DFT results

According to r2SCAN+rVV10, a neutral Zr vacancy (7-fold site) in Zr5Pb3Sb (P63/mcm) (36-atom cell, from the pure elements) has a defect formation enthalpy ΔHf of 2.0 eV.
According to HSE, the neutral carbon vacancy (site 1 of 4) in TiSi₅C₆ (No. 146) (48-site supercell) has a calculated energy gap between occupied and unoccupied states of 1.147 eV.
At the PET-OMat-S (machine-learned potential) level, Al₄Pt₇Pd₅ (No. 38) shows a compression modulus of 187 GPa.
At the DD-PBE0 level, As substituting for Mg (6-fold site) in Mg2TiO4 (P4122) (1 in 8) shows a calculated largest gap near EF of 3.149 eV, a calculated energy gap between occupied and unoccupied states of 3.149 eV, a total spin moment per cell of 1 μB and a largest single-site spin moment (m_max) of 0.736 μB.
According to BEEF-vdW, a (110) slab of Al₅CoIr₄ (No. 123) (6.3 Å thick) has an electronic density of states near the Fermi level (within about 0.2 eV) of 0.550 states/eV per atom and a spin polarization near the Fermi level of -7.02 %.
According to HLE16, cobalt replacing zinc in zinc blende ZnS (No. 216) (1 of 27 replaced) has a calculated energy gap between occupied and unoccupied states of 1.395 eV.
At the HSE level, a (010) slab of La₂LiO₃H (No. 71) (3.7 Å thick) shows a slab thickness between the outermost nuclei of 2.547 Å and a min. internuclear distance of 1.780 Å.
At the mTASK level, a neutral Al-on-In antisite in InGa2AlAs4 (I-4) (32-atom cell) shows a calculated largest gap near EF of 1.937 eV and a calculated energy gap between occupied and unoccupied states of 1.937 eV.
According to r²SCAN, a (112̄0) slab of ordered V₂In₀.₅Al₀.₅C (No. 187) (7.3 Å thick) has an electronic density of states near the Fermi level (within about 0.2 eV) of 0.659 states/eV per atom.
According to r²SCAN, Al₃Co₃Nb₂TaLi₃ (No. 44) has a mean atomic volume of 13 A^3/atom.
According to r²SCAN, Rh₂₅Zr₂ (No. 139) (middle dopant–dopant configuration) has an electronic density of states near the Fermi level (within about 0.4 eV) of 1.242 states/eV per atom.
According to r²SCAN, zinc replacing tin in SnNi₄U (No. 216) (1 of 4 replaced) has an electronic density of states near the Fermi level (within about 0.4 eV) of 0.964 states/eV per atom, a spin polarization near the Fermi level of 51.15 %, a total spin moment per cell of 1.009 μB and a largest single-site spin moment (m_max) of 1.558 μB.
At the PET-OMat-S (machine-learned potential) level, ordered Ta₀.₇₅Nb₀.₂₅Cr₂ (No. 115) shows a formation enthalpy of -0.1 eV/atom.
At the AM05 level, Cu₂AuMg (No. 123) shows an electronic density of states near the Fermi level (within about 0.4 eV) of 0.307 states/eV per atom.
At the SG4 level, ordered Mg₁.₅Zn₁.₅La (No. 160) shows an electronic density of states near the Fermi level (within about 0.2 eV) of 0.485 states/eV per atom.
According to r²SCAN, Au substituting for Pt in PtCu6 (R-3m) (1 in 4) has an electronic density of states near the Fermi level (within about 0.4 eV) of 0.288 states/eV per atom.
According to HSE, cesium replacing barium (next to 12 Ba) in ordered Ba₀.₇₅Sr₀.₂₅ (No. 187) (1 of 27 replaced) has a substitutional energy of 0.5 eV.
According to r²SCAN, Hf5ZrRu6 (Cmmm) has a formation enthalpy of -0.8 eV/atom.
At the MACE-MPA-0 (machine-learned potential) level, SnNi₂Sb (No. 187) shows a compression modulus of 105 GPa.
According to TM, tin replacing gallium in GaZnTa₄C₂ (No. 187) (1 of 4 replaced) has an electronic density of states near the Fermi level (within about 0.4 eV) of 0.384 states/eV per atom.
According to MACE-MPA-0 (machine-learned potential), Y2NBi (P4/nmm) has a mean atomic volume of 23 A^3/atom.
According to HSE, the neutral carbon vacancy (site 3 of 3) in TiHf₅C₆ (No. 164) (36-site supercell) has an electronic density of states near the Fermi level (within about 0.4 eV) of 0.092 states/eV per atom.
At the BLYP level, a (110) slab of NiLa₂ (No. 12) (7.0 Å thick) (remark: doubtful: it includes the strain energy of another functional's geometry) shows a surface formation energy of 0.7 J/m^2.
According to MACE-MPA-0 (machine-learned potential), rhenium replacing antimony (site 2 of 3) in SbTe (No. 164) (1 of 18 replaced) (remark: doubtful: it includes the strain energy of another functional's geometry) has a substitutional energy of 1.5 eV.